When an intermediate formed when WH(O)2Cl undergoes gas-phase ligand exchange with AlH3 to yield WH2(O)2 and AlH2Cl (singlet, whose only reacting bonds are the old W-Cl and the new W-H) is calculated with ωB97X-D3(BJ), the Al-Cl distance (bond that the reaction forms) is 4.94 Å and the Al-Cl Mayer bond order (bond that the reaction forms) is 0.00.
We ran LAK on r²SCAN geometries on an In atom (bonded to 5 O; 2.97 Å from the defect) at an O vacancy (charge 0; the missing O was bonded to 2 In and 1 Zn; nearest metals In at 2.0 Å, Zn at 2.3 Å, In at 2.6 Å, Zn at 2.6 Å and In at 3.0 Å) in amorphous In-Ga-Zn oxide (In:Ga:Zn = 2:1:3) (remark: such values missed their lab check, which had only other elements; a learned potential made the glass; it may ionize in a larger cell) and found that its quadrupole coupling C_Q of ¹¹⁵In is -139 MHz.
We ran DFT-r2SCAN on an unsupported nanowire of diameter 0.6 nm with its axis along [110], made of TaC (tantalum(IV) carbide) (Fm-3m) (8 atoms per repeat, as Ta4C4) (remark: not checked against measurements; magnetic here, unlike the bulk, perhaps spuriously) and found that its excess energy over the bulk crystal (0 K) is 1.507 eV/atom and its excess energy per nominal surface area (0 K) is 3.25 J/m².
When substitutional indium (In_Hf) near the interface in an amorphous HfO2-on-In2O3 stack, both layers amorphous (5.4 Å into the amorphous HfO2 from interface 1, at a site bonded to 7 O) is calculated with TASK (remark: one site in one model; one charge is only metastable; the same calculation in HSE06 missed its lab check), the transition level above valence band of amorphous In2O3 (0/-1) is -0.08 eV.
When an ordered monolayer of the thiol C7H8S (R-SH → RS* + H*, R = benzyl, H* on a surface anion) on bare wurtzite ZnO(10-10) (2.98 molecules per nm², 1 per cell) is calculated with optB88-vdW on rev-vdW-DF2 geometries (remark: not checked against measurements), the reaction energy per molecule (from the uncoated surface and the gas, negative if favourable) is -2.50 eV.
We ran DFT-r2SCAN on the Mn_Ru + H_i defect complex in Ru (elemental ruthenium) (P6_3/mmc) (96-site supercell, 1.91 Å apart, sharing 4 host neighbours, H beside 5 Ru) (remark: the functionals find different magnetic states; this functional magnetizes the host in some of these cells, perhaps spuriously) and found that its magnetic moment of Mn is 3.18 μB and its magnetic moment of H is 0.00 μB.
When HfF4 on the Hf/N-terminated (100) surface of HfN is calculated with rev-vdW-DF2 (remark: this method missed its lab check), the adsorption energy (negative if bound) is -3.23 eV and the formation energy (against Hf(s), HF(g) and H2(g)) is -9.63 eV.
We ran r²SCAN ΔSCF on r²SCAN+rVV10 geometries on a C atom (in C11H24HfN3; bonded to 3 H and N; one of 6 alike) of reacted HfCp(NMe2)3 (turned into C11H24HfN3 (with H from the slab, on O)) on Ge(100)-(2×1) with every dimer capped by one OH and one H, the OH groups aligned on one side of the row (coverage 0.78 per nm²) (remark: its lab check passed, but had no case like this; other products may be lower) and found that its core-level C 1s binding energy (from the vacuum level of the adsorbate-free surface, calibrated to one measured line) is 290.07 eV.
We ran HSE06 on r²SCAN geometries on an O atom (bonded to 2 In and 1 Zn; 3.48 Å from the defect) at an O vacancy holding one H (charge +1; as H on metal; the missing O was bonded to 3 In and 1 Zn; nearest metals In at 2.0 Å, In at 2.3 Å, Zn at 2.6 Å, In at 2.7 Å and In at 3.6 Å) in In-Zn-O in the amorphous phase (In:Zn at. ratio 1:3) (remark: such values missed their lab check; a learned potential made the glass) and found that its quadrupole coupling C_Q of ¹⁷O is 4.88 MHz.
We ran RPBE on rescaled rev-vdW-DF2 geometries on outward diffusion of oxygen at the ferromagnetic Co(0001) surface (the most weakly bound atom of an adsorbed layer of 4.2 O atoms/nm² (2 per cell), with the others left on the surface, from its most stable site 2.15 to 4.3 Å deep to that up to 2.15 Å deep) (remark: not checked against measurements; a lower route may have been missed) and found that its overall barrier (without zero-point energy) is 1.30 eV.
We ran r²SCAN on r²SCAN+rVV10 geometries on a free-standing (0001) film of 7 cation layers cut from wurtzite (P63mc) ZnO (2×2 cell, with 2 × (OH⁻ added on the positive face and H⁺ added on the negative face), doped with 1 Mg for Zn per 36 Å² cell, dopants in the outermost cation layer at the polarization's negative face) (remark: not checked against measurements; sensitive to the arrangement of H) and found that its change on doping in the vacuum-level step (polarization's positive face minus polarization's negative face) is 0.09 eV.
When a fluorine–fluorine defect pair (FO–FO) in quartz-type germanium(IV) oxide (charge +1, spin 1/2, about C1 symmetry, nucleus: O with 2 Ge at 1.74 to 1.76 Å, 3.07 Å from the atom with the most spin) is calculated with PBEsol on HSE06 geometries (remark: this charge is never the stable one), the isotropic ¹⁷O hyperfine coupling a is -16.2 MHz, the axial ¹⁷O hyperfine coupling b (A∥ = a + 2b) is -3.21 MHz, the quadrupole coupling eQVzz/h of ¹⁷O is -7.14 MHz and the net spin on the atom (in its Voronoi cell) is 0.030 electrons.
When nitrogen incorporated in place of oxygen in an amorphous Ga-Zn-O network (Ga-to-Zn ratio of 1 to 2) (mean over sites) is calculated with DFT-HSE06 (remark: a learned potential made the glass; not checked against measurements, and a related check on crystals missed), the reaction energy of filling the O vacancy (negative if favourable) (from ½N2, charge 0 when empty and -1 when filled, Fermi level at the conduction band minimum) is -0.06 eV and the reaction energy of filling the O vacancy (negative if favourable) (from ½N2, charge +2 when empty and -1 when filled, Fermi level at the conduction band minimum) is -1.02 eV.
When an O atom (bonded to 2 Ga and 1 Zn; 2.83 Å from the defect) at interstitial H (charge -1; as H on metal; nearest metals Ga at 1.7 Å, Ga at 1.8 Å, Zn at 2.7 Å, Zn at 3.0 Å and Ga at 3.1 Å) in Ga-Zn-O in the amorphous phase (Ga:Zn at. ratio 2:1) is calculated with LAK on r²SCAN geometries (remark: such values missed their lab check; a learned potential made the glass; usually not the lowest form at this charge), the quadrupole coupling C_Q of ¹⁷O is 5.04 MHz.
When BN (boron nitride) (P6_3/mmc) (layered hexagonal structure, in shear on (0001) along [2-1-10], other stresses relaxed) is calculated with r²SCAN+rVV10, the shortest B-N distance (among the unstrained crystal's neighbours, at the highest stress) is 1.44 Å and the longest B-N distance (among the unstrained crystal's neighbours, at the highest stress) is 1.44 Å.
When the reaction Mo((CH3)3CN)2(N(CH3)2)2* → Mo((CH3)3CN)(N(CH3)2)2* + (CH3)3CN* on Mo(321) precovered with 7.8 O per nm² (1.67 nm² cell) is calculated with rev-vdW-DF2 (remark: this method missed its lab check on clean surfaces' barriers; the clean surface's value is doubtful), the energy of the transition state less that on the clean surface, both relative to the gas is 2.36 eV.